Compound & System & Method & Remark & ¹⁷O quadrupolar coupling constant C_Q [MHz] & Quadrupolar asymmetry parameter η$_Q$ \\
\hline
amorphous indium gallium zinc oxide with an atomic ratio of In:Ga:Zn = 1:2:1 & O atom (bonded to 2 In and 1 Ga; 3.07 Å from the defect) at an O vacancy holding one H (charge -1; as H on metal; the missing O was bonded to 3 In and 1 Ga; nearest metals Ga at 2.3 Å, In at 2.3 Å, In at 2.4 Å, In at 2.5 Å and Zn at 3.1 Å) & r2SCAN & such values missed their lab check; a learned potential made the glass; it may ionize in a larger cell; metals trap two of the electrons, and in HSE06 such forms are almost never as stable as charge +1; includes a lasting rearrangement of the glass & 5.17 & 0.39 \\